## BaSnBi (space group Cmcm)
r2SCAN+rVV10 results
real part of the relative permittivity at 633 nm: -0.60
absorptive part ε2 of the complex permittivity for 633 nm light: 17

## ordered Ba0.25Sr0.75S (space group Cmmm)
hybrid DFT (HSE06) results
calculated minimum vertical gap between the valence and conduction bands: 3.30 eV
calculated band gap including spin-orbit coupling: 3.27 eV

## MnGeTeO6 (space group P312)
r2SCAN+U shifted to the HSE06 gap results
refractive index in the long-wavelength limit: 1.91
high-frequency relative permittivity: 3.64
refractive index at 589 nm: 1.94
long-wavelength refractive-index anisotropy: 0.067
optical birefringence at 589 nm: 0.069
Abbe value: 36

## K3PmAc2S6 (space group C2/m)
r2SCAN+rVV10 results
m*_DOS (electrons): 1.1 m_0
Nc at 300 K: 3.1e+19 cm^-3
CB1–CB2 separation: 0.41 eV
hole mass: 2.8 m_0
density of states effective mass of holes: 2.9 m_0
valence band effective density of states Nv at 300 K: 1.3e+20 cm^-3

## Ni2N (space group P4/mmm)
DFT (r2SCAN) results
volume: 9 Å^3/atom

## AgCu2PdF8 (space group C2/m)
DFT (r2SCAN) results
relative change in magnetic moment per unit volumetric strain, (dM/M)/(dV/V): 0.07
B: 85.3 GPa

## NdTm3S6 (space group P21/m)
hybrid DFT (HSE06) results
remark: 4f levels left out
calculated minimum vertical gap between the valence and conduction bands: 1.79 eV

## Cs3Cd2MnBr9 (space group P-3m1)
hybrid DFT (HSE06) results
calculated minimum vertical gap between the valence and conduction bands: 2.36 eV

## VRh5In4 (space group P4/mmm)
DFT (r2SCAN) results
number of electrons in occupied 3d states per V atom: 3.7
occupied V 3d band centre relative to EF: -2.41 eV
number of electrons in occupied 4d states per Rh atom: 8.5
occupied Rh 4d band centre relative to EF: -2.68 eV
number of electrons in occupied 5s states per In atom: 1.0
occupied In 5s band centre relative to EF: -6.95 eV

## NaPbPdO4 (space group C2/c)
hybrid DFT (HSE06) results
calculated VBM–CBM gap: 1.7 eV

## Fr5AgSb2 (space group R-3m)
r2SCAN+rVV10 results
average Bader volume per Fr atom: 45.4 Å³
average Bader volume per Ag atom: 33.2 Å³
average Bader volume per Sb atom: 57.9 Å³

## AgAlP2O7 (space group P21/c)
r2SCAN shifted to the HSE06 gap results
refractive index in the long-wavelength limit: 1.68
high-frequency relative permittivity: 2.83
refractive index at 589 nm: 1.70
long-wavelength refractive-index anisotropy: 0.012
optical birefringence at 589 nm: 0.013
Abbe value: 77